Computed values

When the initial uptake of MoO2Cl2 after the inhibitor (dimethylamino)trimethylsilane (100 Pa; a full layer wherever it stays) on bare TiN(100) versus amorphous HfO2 with 6.7 OH per nm² (precursor at 10 Pa) is calculated with transition-state theory on rev-vdW-DF2//r²SCAN+rVV10 (no better than guessing on published processes) (remark: this method missed its lab check on sticking probabilities; first steps on ideal surfaces, not a film's selectivity; one patch of a glass that a learned potential made; this approach missed its lab check on selectivity), the lg of the uptake rate on TiN(100) relative to that on HfO2, at 250 °C is 5.0.